First-principles data

formula & space group & functional & theoretical smallest direct band-gap energy E_g,dir [eV] \\
\hline
Li2(IO3)2(O2) & #1 & HSE & 3.93 \\
RbGaF3 & #225 & HSE & 5.41 \\